{"formula": "4H-carborundum", "case": "Ni_i defect, global-minimum configuration found for each charge state", "xc": "HSE06", "remark": "not checked against measurements", "hydrostatic strain-induced shift in formation energy for charge state q = 0 at ΔV/V = -1.5% [meV]": 185, "hydrostatic strain-induced shift in formation energy for charge state q = 0 at ΔV/V = +1.5% [meV]": -176, "ΔE_form (-2% biaxial strain, (001) plane, q = 0) [meV]": 444, "ΔE_form (+2% biaxial strain, (001) plane, q = 0) [meV]": -421, "change in defect formation energy at -1% strain under uniaxial stress along [100] for charge state 0, most favorable orientation [meV]": 85, "change in defect formation energy at +1% strain under uniaxial stress along [100] for charge state 0, most favorable orientation [meV]": -86}
{"formula": "hexagonal lanthanum sesquioxide", "case": "F_O defect, global-minimum configuration found for each charge state", "xc": "HSE06", "remark": "unreliable, as a carrier is only weakly bound; not checked against measurements", "hydrostatic strain-induced shift in formation energy for charge state q = -1 at ΔV/V = -1.5%, with EF at the valence band maximum [meV]": 75, "hydrostatic strain-induced shift in formation energy for charge state q = -1 at ΔV/V = +1.5%, with EF at the valence band maximum [meV]": -85, "ΔE_form (-2% biaxial strain, (001) plane, q = -1, EF at VBM) [meV]": 185, "ΔE_form (+2% biaxial strain, (001) plane, q = -1, EF at VBM) [meV]": -337, "strain-induced shift in formation energy for the lowest-energy defect orientation, uniaxial stress along [100], -1% strain, q = -1, EF = E_VBM [meV]": -18, "strain-induced shift in formation energy for the lowest-energy defect orientation, uniaxial stress along [100], +1% strain, q = -1, EF = E_VBM [meV]": -38}
{"formula": "c-diindium trioxide", "case": "V_O defect, global-minimum configuration found for each charge state", "xc": "HSE06", "remark": "not checked against measurements", "hydrostatic strain-induced shift in formation energy for charge state q = +2 at ΔV/V = -1.5%, with EF at the valence band maximum [meV]": 61, "hydrostatic strain-induced shift in formation energy for charge state q = +2 at ΔV/V = +1.5%, with EF at the valence band maximum [meV]": -66, "strain-induced change in formation energy of the defect in charge state +2 with the Fermi level at the valence band maximum, most favourable orientation, (001) biaxial strain of -2% [meV]": 122, "strain-induced change in formation energy of the defect in charge state +2 with the Fermi level at the valence band maximum, most favourable orientation, (001) biaxial strain of +2% [meV]": -58, "strain-induced shift in formation energy for the lowest-energy defect orientation, uniaxial stress along [110], -1% strain, q = +2, EF = E_VBM [meV]": -4, "strain-induced shift in formation energy for the lowest-energy defect orientation, uniaxial stress along [110], +1% strain, q = +2, EF = E_VBM [meV]": -35}
{"formula": "alpha-Al2O3", "sg": "R-3c", "case": "interstitial W, in its lowest form at each charge", "xc": "HSE06", "remark": "the same atoms are lower as another defect; a doubtful state; not checked against measurements", "hydrostatic strain-induced shift in formation energy for charge state q = +4 at ΔV/V = -1.5%, with EF at the valence band maximum [meV]": 616, "hydrostatic strain-induced shift in formation energy for charge state q = +4 at ΔV/V = +1.5%, with EF at the valence band maximum [meV]": -599, "ΔE_form (-2% biaxial strain, (001) plane, q = +4, EF at VBM) [meV]": 1376, "ΔE_form (+2% biaxial strain, (001) plane, q = +4, EF at VBM) [meV]": -417, "strain-induced shift in formation energy for the lowest-energy defect orientation, uniaxial stress along [100], -1% strain, q = +4, EF = E_VBM [meV]": 239, "strain-induced shift in formation energy for the lowest-energy defect orientation, uniaxial stress along [100], +1% strain, q = +4, EF = E_VBM [meV]": -77}
{"formula": "zinc-blende gallium monoarsenide", "case": "(N_As–V_As) defect complex, global-minimum configuration found for each charge state", "xc": "HSE06", "hydrostatic strain-induced shift in formation energy for charge state q = -1 at ΔV/V = -1.5%, with EF at the valence band maximum [meV]": -374, "hydrostatic strain-induced shift in formation energy for charge state q = -1 at ΔV/V = +1.5%, with EF at the valence band maximum [meV]": 344, "strain-induced change in formation energy of the defect in charge state -1 with the Fermi level at the valence band maximum, most favourable orientation, (001) biaxial strain of -2% [meV]": -1079, "strain-induced change in formation energy of the defect in charge state -1 with the Fermi level at the valence band maximum, most favourable orientation, (001) biaxial strain of +2% [meV]": 170, "strain-induced shift in formation energy for the lowest-energy defect orientation, uniaxial stress along [110], -1% strain, q = -1, EF = E_VBM [meV]": -292, "strain-induced shift in formation energy for the lowest-energy defect orientation, uniaxial stress along [110], +1% strain, q = -1, EF = E_VBM [meV]": 33}
{"formula": "wurtzite aluminium nitride", "sg": "P6_3mc, no. 186", "case": "(C_N–Li_Al) defect complex, global-minimum configuration found for each charge state", "xc": "HSE06", "remark": "the pair may not be bound; not checked against measurements", "hydrostatic strain-induced shift in formation energy for charge state q = -3 at ΔV/V = -1.5%, with EF at the valence band maximum [meV]": 187, "hydrostatic strain-induced shift in formation energy for charge state q = -3 at ΔV/V = +1.5%, with EF at the valence band maximum [meV]": -201, "ΔE_form (-2% biaxial strain, (001) plane, q = -3, EF at VBM) [meV]": 1110, "ΔE_form (+2% biaxial strain, (001) plane, q = -3, EF at VBM) [meV]": -1211, "change in defect formation energy at -1% strain under uniaxial stress along [100], charge state -3, Fermi level at the VBM [meV]": 213, "change in defect formation energy at +1% strain under uniaxial stress along [100], charge state -3, Fermi level at the VBM [meV]": -221}
{"formula": "beta-trisilicon tetranitride", "sg": "P6_3/m, no. 176", "case": "(B_Si–O_i) defect complex, global-minimum configuration found for each charge state", "xc": "HSE06", "remark": "not checked against measurements", "hydrostatic strain-induced shift in formation energy for charge state q = -1 at ΔV/V = -1.5%, with EF at the valence band maximum [meV]": -124, "hydrostatic strain-induced shift in formation energy for charge state q = -1 at ΔV/V = +1.5%, with EF at the valence band maximum [meV]": 114, "ΔE_form (-2% biaxial strain, (001) plane, q = -1, EF at VBM) [meV]": -337, "ΔE_form (+2% biaxial strain, (001) plane, q = -1, EF at VBM) [meV]": 263, "strain-induced shift in formation energy for the lowest-energy defect orientation, uniaxial stress along [100], -1% strain, q = -1, EF = E_VBM [meV]": -87, "strain-induced shift in formation energy for the lowest-energy defect orientation, uniaxial stress along [100], +1% strain, q = -1, EF = E_VBM [meV]": -12}
{"formula": "baddeleyite-type hafnium(IV) oxide", "case": "Ni_Hf defect, global-minimum configuration found for each charge state", "xc": "HSE06", "remark": "the spin is unsure; the supercell may bias an open shell's anisotropy; not checked against measurements", "hydrostatic strain-induced shift in formation energy for charge state q = -1 at ΔV/V = -1.5%, with EF at the valence band maximum [meV]": -33, "hydrostatic strain-induced shift in formation energy for charge state q = -1 at ΔV/V = +1.5%, with EF at the valence band maximum [meV]": 49, "ΔE_form (-2% biaxial strain, (001) plane, q = -1, EF at VBM) [meV]": -186, "ΔE_form (+2% biaxial strain, (001) plane, q = -1, EF at VBM) [meV]": 94, "change in defect formation energy at -1% strain under uniaxial stress along [100], charge state -1, Fermi level at the VBM [meV]": 17, "change in defect formation energy at +1% strain under uniaxial stress along [100], charge state -1, Fermi level at the VBM [meV]": -21}
{"formula": "alpha-quartz silicon(IV) oxide", "case": "(F_O–H_i) defect complex, global-minimum configuration found for each charge state", "xc": "HSE06", "remark": "the pair may not be bound; not checked against measurements", "hydrostatic strain-induced shift in formation energy for charge state q = +2 at ΔV/V = -1.5%, with EF at the valence band maximum [meV]": -24, "hydrostatic strain-induced shift in formation energy for charge state q = +2 at ΔV/V = +1.5%, with EF at the valence band maximum [meV]": 35, "ΔE_form (-2% biaxial strain, (001) plane, q = +2, EF at VBM) [meV]": -61, "ΔE_form (+2% biaxial strain, (001) plane, q = +2, EF at VBM) [meV]": 104, "strain-induced shift in formation energy for the lowest-energy defect orientation, uniaxial stress along [100], -1% strain, q = +2, EF = E_VBM [meV]": -48, "strain-induced shift in formation energy for the lowest-energy defect orientation, uniaxial stress along [100], +1% strain, q = +2, EF = E_VBM [meV]": 19}
{"formula": "diamond cubic elemental silicon", "sg": "Fd-3m, no. 227", "case": "(As_Si–C_Si) defect complex, global-minimum configuration found for each charge state", "xc": "HSE06", "hydrostatic strain-induced shift in formation energy for charge state q = -1 at ΔV/V = -1.5%, with EF at the valence band maximum [meV]": -157, "hydrostatic strain-induced shift in formation energy for charge state q = -1 at ΔV/V = +1.5%, with EF at the valence band maximum [meV]": 147, "strain-induced change in formation energy of the defect in charge state -1 with the Fermi level at the valence band maximum, most favourable orientation, (001) biaxial strain of -2% [meV]": -395, "strain-induced change in formation energy of the defect in charge state -1 with the Fermi level at the valence band maximum, most favourable orientation, (001) biaxial strain of +2% [meV]": 47, "strain-induced shift in formation energy for the lowest-energy defect orientation, uniaxial stress along [110], -1% strain, q = -1, EF = E_VBM [meV]": -210, "strain-induced shift in formation energy for the lowest-energy defect orientation, uniaxial stress along [110], +1% strain, q = -1, EF = E_VBM [meV]": -60}
{"formula": "zinc-blende AlAs", "sg": "F-43m", "case": "vacancy of Al next to a vacancy of As, in its lowest form at each charge", "xc": "HSE06", "remark": "not checked against measurements", "hydrostatic strain-induced shift in formation energy for charge state q = 0 at ΔV/V = -1.5% [meV]": -12, "hydrostatic strain-induced shift in formation energy for charge state q = 0 at ΔV/V = +1.5% [meV]": -10, "formation energy shift for q = 0 under -2% in-plane biaxial strain on (001), energetically preferred orientation [meV]": -77, "formation energy shift for q = 0 under +2% in-plane biaxial strain on (001), energetically preferred orientation [meV]": -67, "change in defect formation energy at -1% strain under uniaxial stress along [110] for charge state 0, most favorable orientation [meV]": -24, "change in defect formation energy at +1% strain under uniaxial stress along [110] for charge state 0, most favorable orientation [meV]": -24}
{"formula": "C", "sg": "Fd-3m", "case": "Sb on C's site, in its lowest form at each charge", "xc": "HSE06", "hydrostatic strain-induced shift in formation energy for charge state q = +1 at ΔV/V = -1.5%, with EF at the valence band maximum [meV]": 742, "hydrostatic strain-induced shift in formation energy for charge state q = +1 at ΔV/V = +1.5%, with EF at the valence band maximum [meV]": -723, "strain-induced change in formation energy of the defect in charge state +1 with the Fermi level at the valence band maximum, most favourable orientation, (001) biaxial strain of -2% [meV]": 1900, "strain-induced change in formation energy of the defect in charge state +1 with the Fermi level at the valence band maximum, most favourable orientation, (001) biaxial strain of +2% [meV]": -1429, "strain-induced shift in formation energy for the lowest-energy defect orientation, uniaxial stress along [110], -1% strain, q = +1, EF = E_VBM [meV]": 480, "strain-induced shift in formation energy for the lowest-energy defect orientation, uniaxial stress along [110], +1% strain, q = +1, EF = E_VBM [meV]": -360}